First-principles data

Task: estimate the r2SCAN ΔSCF result for the metal atom (of those within 4 Å) whose 1s level changes most at interstitial H (charge +1) in amorphous Ga-Zn mixed oxide with a molar Ga-to-Zn ratio of 5:1 (remark: not checked against measurements; a learned potential made the glass; without the cell's charged background, about 0.2 eV higher per unit of positive charge; some sites include a lasting rearrangement of the glass).
Answer: core-level Zn 2p binding-energy shift (relative to its element's mean in the defect-free film, lowest of 11 sites where that is Zn) -0.55 eV, core-level Zn 2p binding-energy shift (relative to its element's mean in the defect-free film, highest of 11 sites where that is Zn) 0.97 eV, core-level Zn 2p binding-energy shift (relative to its element's mean in the defect-free film, mean over the 3 sites where it's bonded to 3 O) 0.76 eV, core-level Zn 2p binding-energy shift (relative to its element's mean in the defect-free film, mean over the 5 sites where it's bonded to 4 O) 0.14 eV and core-level Zn 2p binding-energy shift (relative to its element's mean in the defect-free film, mean over the 3 sites where it's bonded to 5 O) -0.15 eV

Task: estimate the PBEsol ΔSCF on HSE06 geometries result for a Zn atom (bonded to 4 O at 1.92 to 2.21 Å; 2.6 Å from the defect's centre; 6.2 Å into the amorphous InGaZnO4 from the interface) at an O vacancy with added F (charge +1; 6.4 Å into the amorphous InGaZnO4 from the interface) in a stack of amorphous SiO2 on amorphous InGaZnO4 (remark: atoms' shifts narrowly missed their lab check; one small model of the interface).
Answer: core-level Zn 2p binding-energy shift (relative to the mean line inside the amorphous InGaZnO4 without the defect) 0.14 eV, initial-state part of the Zn 2p shift (relative to the mean line inside the amorphous InGaZnO4 without the defect) 0.26 eV and final-state (screening) part of the Zn 2p shift (relative to the mean line inside the amorphous InGaZnO4 without the defect) -0.12 eV

Task: estimate the r2SCAN ΔSCF result for a Zn–Si defect pair (ZnAl–SiAl) in wurtzite AlN [P6₃mc, #186] (charge 0, atom: Zn with 4 N at 2.00 to 2.08 Å, part of the defect) (remark: such values missed their lab check, which had only other elements).
Answer: core-level Zn 2p binding-energy shift (relative to Zn on Al's site at charge -1) 0.62 eV, initial-state part of the Zn 2p shift (relative to Zn on Al's site at charge -1) 0.61 eV and final-state (screening) part of the Zn 2p shift (relative to Zn on Al's site at charge -1) 0.01 eV

Task: estimate the r2SCAN ΔSCF result for a Zn–La defect pair (ZnAl–LaAl) in α-Al₂O₃ [R3̄c, #167] (charge -1, atom: Zn with 6 O at 1.91 to 2.27 Å, part of the defect) (remark: such values missed their lab check, which had only other elements).
Answer: core-level Zn 2p binding-energy shift (relative to Zn on Al's site at charge -1) 0.13 eV, initial-state part of the Zn 2p shift (relative to Zn on Al's site at charge -1) 0.18 eV and final-state (screening) part of the Zn 2p shift (relative to Zn on Al's site at charge -1) -0.05 eV

Task: estimate the LAK ΔSCF on r2SCAN geometries result for the metal atom (of those within 4 Å) whose 1s level changes most at an O vacancy (charge +2) in amorphous InGaZnO4 of low density (5.53 g/cm³) (remark: not checked against measurements; a learned potential made the glass; without the cell's charged background, about 0.2 eV higher per unit of positive charge; some sites include a lasting rearrangement of the glass).
Answer: core-level Zn 2p binding-energy shift (relative to its element's mean in the defect-free film, mean over 9 sites where that is Zn) 0.72 eV, core-level Zn 2p binding-energy shift (relative to its element's mean in the defect-free film, lowest of 9 sites where that is Zn) -0.22 eV, core-level Zn 2p binding-energy shift (relative to its element's mean in the defect-free film, highest of 9 sites where that is Zn) 1.14 eV and core-level Zn 2p binding-energy shift (relative to its element's mean in the defect-free film, mean over the 6 sites where it's bonded to 3 O) 0.92 eV

Task: estimate the LAK ΔSCF on r2SCAN geometries result for a Zn atom (neighbours O at 1.94, 1.95 and 1.97 Å; H at 1.66 Å; nearest metal Zn at 2.77 Å; 1.66 Å from the defect) at an O vacancy holding two H (charge 0; as two H on metals; the missing O was bonded to 2 In and 2 Zn; nearest metals In at 2.1 Å, Zn at 2.3 Å, In at 2.4 Å, Zn at 2.6 Å and Zn at 3.7 Å) in amorphous In-Ga-Zn oxide (In:Ga:Zn = 5:1:3) (remark: not checked against measurements; a learned potential made the glass).
Answer: core-level Zn 2p binding-energy shift (relative to its element's mean in the defect-free film) 0.23 eV

Q: What does r2SCAN ΔSCF give for a Zn atom (neighbours O at 1.98, 1.99, 2.01 and 2.18 Å; nearest metal Ga at 2.88 Å) in a-InGaZnO (In:Ga:Zn = 1:3:2) (sample 8, generated by quenching, no defect introduced) (remark: not checked against measurements; a learned potential made the glass)?
A: The core-level Zn 2p binding-energy shift (relative to its element's mean in the defect-free film) is 0.30 eV.

Task: estimate the HSE06 ΔSCF on r2SCAN geometries result for a Zn atom (with a share of the trapped electrons; neighbours O at 1.96, 2.07 and 2.07 Å; nearest metal Zn at 2.75 Å; 1.81 Å from the defect) at an O vacancy with one H 3.3 Å away (charge -1; as H on metal; the missing O was bonded to 2 In and 2 Zn; the metals nearest to the vacant site are In at 1.6 Å, Zn at 1.8 Å, Zn at 2.0 Å, Zn at 2.3 Å and Zn at 3.6 Å) in a-InGaZnO (In:Ga:Zn = 5:1:6) (remark: not checked against measurements; a learned potential made the glass; it may ionize in a larger cell; metals trap two of the electrons, and in HSE06 such forms are almost never as stable as charge +1; without the cell's charged background, about 0.2 eV higher per unit of positive charge).
Answer: core-level Zn 2p binding-energy shift (relative to its element's mean in the defect-free film) -0.21 eV

Task: estimate the HSE06 ΔSCF on r2SCAN geometries result for a Zn atom (with a share of the trapped electrons; neighbours O at 1.93, 2.00 and 2.05 Å; nearest metal Zn at 2.43 Å; 4.16 Å from the defect) at interstitial H (charge -1; as a hydroxyl; nearest metals Zn at 2.4 Å, Zn at 2.4 Å, Zn at 2.5 Å, Zn at 2.6 Å and Zn at 2.6 Å) in amorphous In-Zn mixed oxide with a molar In-to-Zn ratio of 1:5 (remark: not checked against measurements; a learned potential made the glass; it may ionize in a larger cell; metals trap two of the electrons, and in HSE06 such forms are almost never as stable as charge +1; includes a lasting rearrangement of the glass; without the cell's charged background, about 0.2 eV higher per unit of positive charge).
Answer: core-level Zn 2p binding-energy shift (relative to its element's mean in the defect-free film) -0.28 eV

Task: estimate the HSE06 ΔSCF on r2SCAN geometries result for a Zn atom (neighbours O at 1.85, 1.90 and 1.94 Å; nearest metal Zn at 2.73 Å; 2.59 Å from the defect) at an O vacancy (charge +2; the missing O was bonded to 1 In and 3 Zn; nearest metals Zn at 2.3 Å, In at 2.3 Å, Zn at 2.6 Å, Zn at 2.7 Å and Zn at 2.7 Å) in amorphous In-Zn mixed oxide with a molar In-to-Zn ratio of 1:3 (remark: not checked against measurements; a learned potential made the glass; without the cell's charged background, about 0.2 eV higher per unit of positive charge).
Answer: core-level Zn 2p binding-energy shift (relative to its element's mean in the defect-free film) 0.53 eV

Q: What does PBEsol ΔSCF on HSE06 geometries give for a Zn atom (bonded to 4 O at 1.96 to 2.02 Å; 2.5 Å from the defect's centre; 3.9 Å into the amorphous InGaZnO4 from the interface) at an O vacancy with added H (charge +3; 1.6 Å into the amorphous InGaZnO4 from the interface) in a stack of amorphous Al₂O₃ film on amorphous InGaZnO₄ (remark: atoms' shifts narrowly missed their lab check; one small model of the interface; includes a wider rearrangement of the stack; an unsure alignment; atoms move off their sites; the passivant doesn't stay bonded at the defect)?
A: The core-level Zn 2p binding-energy shift (relative to the mean line inside the amorphous InGaZnO4 without the defect) is 1.02 eV, the initial-state part of the Zn 2p shift (relative to the mean line inside the amorphous InGaZnO4 without the defect) is 1.00 eV and the final-state (screening) part of the Zn 2p shift (relative to the mean line inside the amorphous InGaZnO4 without the defect) is 0.02 eV.

Task: estimate the r2SCAN ΔSCF result for a Zn atom (neighbours O at 1.97, 2.01 and 2.07 Å; H at 1.62 Å; nearest metal Zn at 2.82 Å; 1.62 Å from the defect) at interstitial H (charge -1; as H on metal; nearest metals Zn at 1.6 Å, Zn at 1.7 Å, Zn at 2.5 Å, Zn at 3.0 Å and Ga at 3.0 Å) in amorphous Ga-Zn mixed oxide with a molar Ga-to-Zn ratio of 1:5 (remark: not checked against measurements; a learned potential made the glass; usually not the lowest form at this charge; includes a lasting rearrangement of the glass; without the cell's charged background, about 0.2 eV higher per unit of positive charge).
Answer: core-level Zn 2p binding-energy shift (relative to its element's mean in the defect-free film) 0.05 eV

Task: estimate the LAK ΔSCF on r2SCAN geometries result for a metal with a share of the trapped electrons at interstitial H (charge -1; with two electrons trapped on metals) in amorphous In-Zn oxide (In:Zn = 2:1) (remark: not checked against measurements; a learned potential made the glass; without the cell's charged background, about 0.2 eV higher per unit of positive charge; most sites may ionize in a larger cell; some sites aren't minima in HSE06; some sites include a lasting rearrangement of the glass; most sites are probably less stable than at charge +1).
Answer: core-level Zn 2p binding-energy shift (relative to its element's mean in the defect-free film, mean over 6 sites where that is Zn) -0.15 eV, core-level Zn 2p binding-energy shift (relative to its element's mean in the defect-free film, lowest of 6 sites where that is Zn) -0.59 eV and core-level Zn 2p binding-energy shift (relative to its element's mean in the defect-free film, highest of 6 sites where that is Zn) 0.26 eV

Task: estimate the r2SCAN ΔSCF result for a Zn atom (with a share of the trapped electrons; neighbours O at 1.95, 2.04 and 2.34 Å; nearest metal Ga at 2.41 Å; 2.73 Å from the defect) at interstitial H (charge -1; as a hydroxyl; nearest metals Zn at 2.2 Å, Ga at 2.5 Å, Zn at 2.5 Å, Zn at 2.7 Å and Ga at 3.0 Å) in amorphous Ga-Zn oxide (Ga:Zn = 1:1) (remark: not checked against measurements; a learned potential made the glass; metals trap two of the electrons; without the cell's charged background, about 0.2 eV higher per unit of positive charge).
Answer: core-level Zn 2p binding-energy shift (relative to its element's mean in the defect-free film) -0.24 eV

Task: estimate the HSE06 ΔSCF on r2SCAN geometries result for a H–N defect pair (Hᵢ–N_{Se}) in zinc-blende ZnSe [F4̄3m, #216] (charge 0, atom: Zn with 1 N at 1.99 Å and 3 Se at 2.48 to 2.54 Å, 2.0 Å from the defect) (remark: such values missed their lab check, which had only other elements).
Answer: core-level Zn 2p binding-energy shift (relative to the perfect crystal) -0.28 eV

Task: estimate the r2SCAN ΔSCF on HSE06 geometries result for a Zn atom (bonded to 3 O at 1.97 to 2.07 Å and 1 N at 2.00 Å; bonded to the added N; 3.1 Å into the amorphous InGaZn4O7 from the interface) at an O vacancy with added N (charge +4; spin moment 1 μB; 1.7 Å into the amorphous InGaZn4O7 from the interface) in a stack of amorphous Al₂O₃ film on amorphous InGaZn₄O₇ (remark: atoms' shifts narrowly missed their lab check; one small model of the interface; the mean of any spin-split line; includes a wider rearrangement of the stack; atoms move off their sites).
Answer: core-level Zn 2p binding-energy shift (relative to the same atom without the defect) 0.84 eV

Task: estimate the LAK ΔSCF on r2SCAN geometries result for a Zn atom (with a share of the trapped electrons; neighbours O at 1.98, 2.01 and 2.09 Å; nearest metal Ga at 2.46 Å; 1.54 Å from the defect) at an O vacancy (charge 0; the missing O was bonded to 1 Ga and 2 Zn; nearest metals Ga at 1.5 Å, Zn at 1.5 Å, Zn at 1.9 Å, Ga at 3.0 Å and Zn at 3.3 Å) in amorphous Ga-Zn oxide (Ga:Zn = 1:2) (remark: not checked against measurements; a learned potential made the glass).
Answer: core-level Zn 2p binding-energy shift (relative to its element's mean in the defect-free film) -0.08 eV

Task: estimate the HSE06 ΔSCF on r2SCAN geometries result for a Zn atom (neighbours O at 1.94, 1.94, 1.96 and 2.17 Å; nearest metal In at 2.97 Å; 2.18 Å from the defect) at an O vacancy (charge +2; the missing O was bonded to 2 In and 2 Zn; nearest metals Zn at 2.2 Å, In at 2.3 Å, In at 2.5 Å, Zn at 2.5 Å and In at 3.4 Å) in a-InGaZnO (In:Ga:Zn = 10:1:1) (remark: not checked against measurements; a learned potential made the glass; without the cell's charged background, about 0.2 eV higher per unit of positive charge).
Answer: core-level Zn 2p binding-energy shift (relative to its element's mean in the defect-free film) 0.38 eV

Task: estimate the HSE06 ΔSCF on r2SCAN geometries result for a Zn atom (neighbours O at 1.85, 1.90 and 2.00 Å; nearest metal Zn at 2.82 Å; 2.08 Å from the defect) at an O vacancy (charge +2; the missing O was bonded to 2 Ga and 1 Zn; nearest metals Zn at 2.1 Å, Ga at 2.3 Å, Ga at 2.9 Å, Ga at 3.0 Å and Zn at 3.7 Å) in a-InGaZnO (In:Ga:Zn = 1:2:1) (remark: not checked against measurements; a learned potential made the glass; without the cell's charged background, about 0.2 eV higher per unit of positive charge).
Answer: core-level Zn 2p binding-energy shift (relative to its element's mean in the defect-free film) 0.88 eV

Task: estimate the r2SCAN ΔSCF result for a Zn atom (neighbours O at 1.97, 1.99 and 2.01 Å; H at 1.70 Å; nearest metal Zn at 2.60 Å; 1.7 Å from the defect) at an O vacancy with one H 4.8 Å away (charge -1; as H on metal; the missing O was bonded to 1 In and 2 Zn; the metals nearest to the vacant site are In at 1.4 Å, Zn at 2.0 Å, Zn at 2.5 Å, Zn at 3.1 Å and Zn at 3.3 Å) in a-InGaZnO (In:Ga:Zn = 1:1:2) (remark: not checked against measurements; a learned potential made the glass; metals trap two of the electrons, and in HSE06 such forms are almost never as stable as charge +1; without the cell's charged background, about 0.2 eV higher per unit of positive charge).
Answer: core-level Zn 2p binding-energy shift (relative to its element's mean in the defect-free film) -0.01 eV

Q: What does PBEsol ΔSCF on HSE06 geometries give for a Zn atom (bonded to 4 O at 1.91 to 2.07 Å; 2.1 Å from the defect's centre; 5.4 Å into the amorphous In3GaZn2O8 from the interface) at an O vacancy (charge 0; 4.0 Å into the amorphous In3GaZn2O8 from the interface) in a stack of amorphous HfO2 on amorphous In3GaZn2O8 (remark: atoms' shifts narrowly missed their lab check; one small model of the interface; includes a wider rearrangement of the stack; atoms move off their sites; the defect has rebonded away from its first site)?
A: The core-level Zn 2p binding-energy shift (relative to the same atom without the defect) is 0.50 eV, the initial-state part of the Zn 2p shift (relative to the same atom without the defect) is 0.70 eV and the final-state (screening) part of the Zn 2p shift (relative to the same atom without the defect) is -0.20 eV.